{"formula": "ordered Mg0.2Cd0.8S0.8Te0.2", "sg": "I-4m2", "case": "(100) surface plane, 8.6-Å-thick slab", "xc": "GGA-PBE", "conduction band minimum below the vacuum level [eV]": 4.1}
{"formula": "lead tetrafluoride", "sg": "I4/mmm", "case": "sheet, 1-layer slab", "xc": "PBE+D3(BJ)", "energy of cleavage [J/m2]": 0.3}
{"formula": "ordered In0.5Ga0.5Se", "sg": "P3m1", "case": "Al_{Ga} center (site 2 of 2), substitution level 1/8", "xc": "PBE+D3(BJ)", "lattice parameter a [Å]": 3.894, "lattice constant c [Å]": 16.30, "average bond length at the dopant site (4 nearest neighbors) [Å]": 2.516, "volumetric strain based on volume per atom [%]": 0.029}
{"formula": "ordered LiGa0.5Al0.5O2", "sg": "C2/m", "case": "(010) surface plane, 4.3-Å-thick slab", "xc": "GGA-PBE", "E_vac − E_VBM [eV]": 5.3}
{"formula": "GeSiCSn", "sg": "P3m1", "case": "(11-20) surface plane, 3.7-Å-thick slab", "xc": "GGA-PBEsol", "conduction band minimum below the vacuum level [eV]": 4.1}
{"formula": "scandium bismuth iron oxide (ScBi2FeO6)", "sg": "R3", "case": "neutral Vac_{Bi} center (site 2 of 2), cell size N_atoms = 30", "xc": "GGA-PBEsol", "remark": "not the ground state; doubtful: the cell may not be fully relaxed", "mean radial displacement of the defect's first coordination shell (positive outward) [Å]": 0.354, "greatest distance moved by any host atom [Å]": 0.845}
{"formula": "chalcopyrite zinc silicon arsenide", "case": "(110) surface plane, 4.0-Å-thick slab", "lab value": "bulk ZnSiAs2 (chalcopyrite, I-42d): smallest direct gap = 2.12 eV (300 K, A transition, pseudodirect material)", "xc": "GGA-PBE", "computed minimum vertical band gap [eV]": 1.244}
{"formula": "ordered GaTe0.5Se0.5", "sg": "R3m", "case": "sheet, 1-layer slab", "xc": "PET-MAD-S 1.6+D3(BJ) (machine-learned potential)", "formation energy [eV atom⁻¹]": -0.5}
{"formula": "IrSbS", "sg": "Pmn21", "xc": "revPBE", "computed minimum vertical band gap [eV]": 1.006}
{"formula": "scandium indium nitride (Sc2InN3)", "sg": "Immm", "case": "(010) surface plane, 6.9-Å-thick slab", "xc": "r²SCAN", "E_vac − E_VBM [eV]": 4.1}
{"formula": "ZrSSe", "sg": "P3m1", "xc": "DFT-LDA", "remark": "doubtful: it includes the strain energy of another functional's geometry", "formation energy [eV atom⁻¹]": -1.5}
{"formula": "hafnium molybdenum nitride (HfMoN2)", "sg": "P-6m2", "xc": "MACE-MPA-0 (machine-learned potential)", "remark": "doubtful: it relaxed to a cell whose proportions differ from the given one's by over 8%", "atomic volume [Å³/atom]": 11}
{"formula": "magnesium tin arsenide (MgSnAs2)", "case": "(11-20) film, ~9 Å thick, indexed on the ordered crystal's axes", "xc": "GGA-PBE", "conduction band minimum below the vacuum level [eV]": 4.5}
{"formula": "boron arsenide", "sg": "P63/mmc", "case": "sheet, number of layers: 4", "lab value": "bulk BAs (F-43m): smallest direct gap = 4.12 eV (298 K, ellipsometry)", "xc": "rev-vdW-DF2", "remark": "doubtful: the gap is so narrow that the bands may be crossed or inverted", "computed minimum vertical band gap [eV]": 0.070}
{"formula": "ordered Hf0.25Ti0.75", "sg": "P4/mmm", "case": "vanadium on the hafnium site, substitution level 1/8", "xc": "r²SCAN", "substitutional energy [eV]": 0.3}
{"formula": "ordered Sn0.375Si0.125Ge0.5", "sg": "Cm", "case": "In_{Sn} center (site 1 of 3), substitution level 1/12", "xc": "r²SCAN", "remark": "doubtful: it includes the strain energy of another functional's geometry", "substitutional energy [eV]": 0.2}